First-principles data

[transition-state theory on HSE06-D3(BJ)//r2SCAN+rVV10] α-cristobalite SiO2(101) surface with 4.9 single silanols/nm², etch step (*O)2(*S)SiF + H(g) → (*O)2SiHF + *S• (H• breaking the Si-S back bond, from the Si side; S in place of one of the site's O neighbours), 1.63 nm² cell (remark: this method missed its lab check on barriers; a lower path may exist; semilocal DFT tends to lower or remove radicals' barriers): log10 of the elementary-step rate per free surface site in s⁻¹ from the gas at p = 1 Torr and T = 25 °C = -4.5, log10 of the elementary-step rate per free surface site in s⁻¹ from the gas at p = 1 Torr and T = 250 °C = -0.6, log10 of the elementary-step rate per free surface site in s⁻¹ from the gas at p = 1 Torr and T = 600 °C = 1.5
[transition-state theory on ωB97M-V//r2SCAN+rVV10] H-terminated InP(001)-(2×2), reaction Zn(CH3)2(g) + H* → ZnCH3* + CH4(g) (exchange with a surface group; the molecule's C atom bonds to the surface group's H atom, and the rest of the molecule stays on the surface) at a surface P atom, one H on each dimer, 1.39 nm² cell (remark: not checked against measurements): common logarithm of the barrier-crossing frequency per free site, in s⁻¹, from the gas at 1 Torr and 400 °C = -3.4, common logarithm of the barrier-crossing frequency per free site, in s⁻¹, from the gas at 1 Torr and 550 °C = -2.4, common logarithm of the barrier-crossing frequency per free site, in s⁻¹, from the gas at 1 Torr and 700 °C = -1.7, common logarithm of the rate constant in s⁻¹ for the adsorbed reactant to cross the barrier at 400 °C = 3.2, common logarithm of the rate constant in s⁻¹ for the adsorbed reactant to cross the barrier at 550 °C = 4.9, common logarithm of the rate constant in s⁻¹ for the adsorbed reactant to cross the barrier at 700 °C = 6.0
[transition-state theory on RPBE//r2SCAN+rVV10] amorphous Al2O3 with a surface OH concentration of 7.2 per nm², reaction O-H* + InMe3 → O-InMe2* + CH4 (first ligand exchange), 1.11 nm² cell (remark: r2SCAN+rVV10 missed its lab check on barriers; one patch of a glass that a learned potential made): common logarithm of the barrier-crossing frequency per free site, in s⁻¹, from the gas at 1 Torr and 400 °C = -3.6
[transition-state theory on HSE06-D3(BJ)//r2SCAN+rVV10] adsorbate-free GaSb(110), reaction H2O(g) → OH* + H* (dissociative adsorption; OH goes to the Ga atom and H to the Sb atom) at two bonded surface atoms (bare Ga and bare Sb), 1.58 nm² cell (remark: r2SCAN+rVV10 missed its lab check on barriers): common logarithm of the barrier-crossing frequency per free site, in s⁻¹, from the gas at 1 Torr and 400 °C = -3.0, common logarithm of the barrier-crossing frequency per free site, in s⁻¹, from the gas at 1 Torr and 550 °C = -1.9, common logarithm of the barrier-crossing frequency per free site, in s⁻¹, from the gas at 1 Torr and 700 °C = -1.1, common logarithm of the rate constant in s⁻¹ for the adsorbed reactant to cross the barrier at 400 °C = 1.9, common logarithm of the rate constant in s⁻¹ for the adsorbed reactant to cross the barrier at 550 °C = 3.9, common logarithm of the rate constant in s⁻¹ for the adsorbed reactant to cross the barrier at 700 °C = 5.4
[transition-state theory on HSE06-D3(BJ)//r2SCAN+rVV10] Ge(110), with one H on each top Ge atom, etch step (*Ge)(*GeH)2GeH + N2O(g) → (*GeH)2GeH-O-*Ge + N2(g) (N2O inserting O into the Ge-Ge back bond), 1.36 nm² cell (remark: r2SCAN+rVV10 missed its lab check on barriers): log10 of the elementary-step rate per free surface site in s⁻¹ from the gas at p = 1 Torr and T = 25 °C = -37.1, log10 of the elementary-step rate per free surface site in s⁻¹ from the gas at p = 1 Torr and T = 250 °C = -19.6, log10 of the elementary-step rate per free surface site in s⁻¹ from the gas at p = 1 Torr and T = 600 °C = -10.1, log10 of the rate constant in s⁻¹ for passage from the adsorbed state through the TS at 25 °C = -30.0, log10 of the rate constant in s⁻¹ for passage from the adsorbed state through the TS at 250 °C = -11.8
[transition-state theory on RPBE//r2SCAN+rVV10] Si(100)(2×1) with two I atoms per dimer (one on each Si), etch step (*Si)2(*SiI)SiI + MeOH(g) → (*Si)2(*SiI)Si(OCH3) + HI(g) (MeOH replacing I), 1.18 nm² cell (remark: r2SCAN+rVV10 missed its lab check on barriers; includes the strain of a crowded layer): log10 of the elementary-step rate per free surface site in s⁻¹ from the gas at p = 1 Torr and T = 25 °C = -41.8, log10 of the elementary-step rate per free surface site in s⁻¹ from the gas at p = 1 Torr and T = 250 °C = -23.7, log10 of the elementary-step rate per free surface site in s⁻¹ from the gas at p = 1 Torr and T = 600 °C = -13.9
[transition-state theory on rev-vdW-DF2//r2SCAN+rVV10] hydroxylated rutile SnO2(110), with 4.7 terminal OH and 4.7 bridging OH per nm², reaction O-H* + SnBr4 → O-SnBr3* + HBr (first ligand exchange), 1.29 nm² cell (remark: r2SCAN+rVV10 missed its lab check on barriers; a lower path may exist; sensitive to the slab's thickness): common logarithm of the barrier-crossing frequency per free site, in s⁻¹, from the gas at 1 Torr and 100 °C = -9.2, common logarithm of the barrier-crossing frequency per free site, in s⁻¹, from the gas at 1 Torr and 200 °C = -7.3, common logarithm of the barrier-crossing frequency per free site, in s⁻¹, from the gas at 1 Torr and 300 °C = -5.9, common logarithm of the barrier-crossing frequency per free site, in s⁻¹, from the gas at 1 Torr and 400 °C = -5.0, common logarithm of the rate constant in s⁻¹ for the adsorbed reactant to cross the barrier at 100 °C = -1.1, common logarithm of the rate constant in s⁻¹ for the adsorbed reactant to cross the barrier at 200 °C = 1.9
[transition-state theory on r2SCAN+rVV10] β-ZrF4(100), ligand transfer F* + SiBr4 → Br* + SiFBr3, which hands Br to a top Zr atom (originally bonded to 6 F), 1.54 nm² cell (remark: this method missed its lab check on barriers): log10 of the gas-surface reaction rate per open site in s⁻¹ at 1 Torr and 150 °C, gas phase as the initial state = -3.6, log10 of the gas-surface reaction rate per open site in s⁻¹ at 1 Torr and 250 °C, gas phase as the initial state = -3.0, log10 of the gas-surface reaction rate per open site in s⁻¹ at 1 Torr and 350 °C, gas phase as the initial state = -2.5, lg(k/s⁻¹) at 150 °C, reactant already adsorbed = 2.7, lg(k/s⁻¹) at 250 °C, reactant already adsorbed = 4.4, lg(k/s⁻¹) at 350 °C, reactant already adsorbed = 5.6
[transition-state theory on RPBE//r2SCAN+rVV10] β-phase Si3N4(0001) at coverages of 6.0 NH2 nm⁻² and 6.0 NH nm⁻², reaction N-AlMe(NH2)* + NH3 → N-Al(NH2)2* + CH4 (co-reactant's ligand exchange; following N-H* + AlMe3 → N-AlMe2* + CH4 and then N-AlMe2* + NH3 → N-AlMe(NH2)* + CH4; the grafted Al is bonded to one N and two NH2 of the surface), 1.50 nm² cell (remark: r2SCAN+rVV10 missed its lab check on barriers): common logarithm of the reaction rate in s⁻¹ per open site under 1 Torr of reactant gas at 100 °C = -16.8, common logarithm of the reaction rate in s⁻¹ per open site under 1 Torr of reactant gas at 200 °C = -12.7, common logarithm of the reaction rate in s⁻¹ per open site under 1 Torr of reactant gas at 300 °C = -10.0, common logarithm of the reaction rate in s⁻¹ per open site under 1 Torr of reactant gas at 400 °C = -8.0
[transition-state theory on rev-vdW-DF2//r2SCAN+rVV10] HfF4(100), ligand transfer F* + HI → I* + HF, which hands I to a top Hf atom (originally bonded to 6 F), 1.52 nm² cell (remark: r2SCAN+rVV10 missed its lab check on barriers; a lower path may exist; the products lie above the transition state): log10 of the gas-surface reaction rate per open site in s⁻¹ at 1 Torr and 150 °C, gas phase as the initial state = -0.1, log10 of the gas-surface reaction rate per open site in s⁻¹ at 1 Torr and 250 °C, gas phase as the initial state = 0.3, log10 of the gas-surface reaction rate per open site in s⁻¹ at 1 Torr and 350 °C, gas phase as the initial state = 0.6, lg(k/s⁻¹) at 150 °C, reactant already adsorbed = 5.3, lg(k/s⁻¹) at 250 °C, reactant already adsorbed = 6.6, lg(k/s⁻¹) at 350 °C, reactant already adsorbed = 7.5
[transition-state theory on ωB97M-V//r2SCAN+rVV10] bare AlN(10-10), reaction H2 → H* + H* (dissociative adsorption), 0.93 nm² cell (remark: r2SCAN+rVV10 missed its lab check on barriers): common logarithm of the barrier-crossing frequency per free site, in s⁻¹, from the gas at 1 Torr and 100 °C = 4.8, common logarithm of the barrier-crossing frequency per free site, in s⁻¹, from the gas at 1 Torr and 200 °C = 4.5, common logarithm of the barrier-crossing frequency per free site, in s⁻¹, from the gas at 1 Torr and 300 °C = 4.3, common logarithm of the barrier-crossing frequency per free site, in s⁻¹, from the gas at 1 Torr and 400 °C = 4.2, common logarithm of the rate constant in s⁻¹ for the adsorbed reactant to cross the barrier at 100 °C = 10.9, common logarithm of the rate constant in s⁻¹ for the adsorbed reactant to cross the barrier at 200 °C = 11.1
[transition-state theory on ωB97M-V//r2SCAN+rVV10] H-passivated GaN(000-1), reaction AlCH3(g) + H* → AlH(CH3)* (insertion in a surface bond) at a surface N atom, H on three top atoms in four, 1.05 nm² cell (remark: not checked against measurements): common logarithm of the barrier-crossing frequency per free site, in s⁻¹, from the gas at 1 Torr and 900 °C = 4.6, common logarithm of the barrier-crossing frequency per free site, in s⁻¹, from the gas at 1 Torr and 1100 °C = 4.4, common logarithm of the rate constant in s⁻¹ for the adsorbed reactant to cross the barrier at 700 °C = 8.1, common logarithm of the rate constant in s⁻¹ for the adsorbed reactant to cross the barrier at 900 °C = 9.0, common logarithm of the rate constant in s⁻¹ for the adsorbed reactant to cross the barrier at 1100 °C = 9.7